Simulation summary

Formula	Symmetry	System	Theory	Result
Ni<sub>7</sub>Cu	Fm-3m	on the lattice of Pd7Cu	DFT-HSE06	lowest Γ-point phonon frequency excluding acoustic modes (imaginary reported as negative) 85.01 1/cm
SrRhGeSi2	I4mm	-	HSEsol	lowest Γ-point phonon frequency excluding acoustic modes (imaginary reported as negative) 122.8 1/cm
MgCaO<sub>2</sub>	R-3m	-2.4% biaxial strain in the (0001) plane	r²SCAN+D3(BJ)	lowest Γ-point phonon frequency excluding acoustic modes (imaginary reported as negative) 230.5 1/cm; average ε<sub>∞</sub> 3.387; static refractive index n(0) averaged over directions 1.840; birefringence n<sub>∥</sub> − n<sub>⊥</sub> relative to the optic axis 0.017
ordered Sn<sub>0.375</sub>Ge<sub>0.625</sub>	P-4m2	-	DFT-PBEsol	lowest Γ-point phonon frequency excluding acoustic modes (imaginary reported as negative) 46.18 1/cm
HfSn<sub>2</sub>GeO<sub>8</sub>	Cmm2	-	MACE-MPA-0 (machine-learned potential)	lowest Γ-point phonon frequency excluding acoustic modes (imaginary reported as negative) 106.7 1/cm
HfAgZnIn	P4mm	-	DFT-HSE06	lowest Γ-point phonon frequency excluding acoustic modes (imaginary reported as negative) 77.80 1/cm
ordered Mg<sub>0.2</sub>Hg<sub>0.4</sub>Zn<sub>0.4</sub>Se	Imm2	-	DFT-r2SCAN	lowest Γ-point phonon frequency excluding acoustic modes (imaginary reported as negative) 10.91 1/cm
Na<sub>3</sub>HF<sub>2</sub>	P-3m1	-	DFT (LDA)	lowest Γ-point phonon frequency excluding acoustic modes (imaginary reported as negative) 126.7 1/cm
Re<sub>2</sub>GaC	P6<sub>3</sub>/mmc	-	DFT-r2SCAN	lowest Γ-point phonon frequency excluding acoustic modes (imaginary reported as negative) -42.17 1/cm
Pd<sub>5</sub>PtAg<sub>2</sub>	P2/m	-	DFT-PBEsol	lowest Γ-point phonon frequency excluding acoustic modes (imaginary reported as negative) 61.88 1/cm
MnIrTe	F-43m	-	optB88-vdW	lowest Γ-point phonon frequency excluding acoustic modes (imaginary reported as negative) 151.8 1/cm
IrPtAl<sub>2</sub>	Pmmm	-	MACE-MPA-0 (machine-learned potential)	lowest Γ-point phonon frequency excluding acoustic modes (imaginary reported as negative) 69.46 1/cm